HSE06 on r2SCAN geometries run on amorphous InGaZnO4 of low density (5.24 g/cm³), O atom (bonded to 1 In, 2 Ga and 1 Zn at 1.85 to 2.34 Å), defect-free, quenched sample 3 (remark: such values missed their lab check; a learned potential made the glass) finished: ¹⁷O quadrupole coupling constant (C_Q) = 3.53 MHz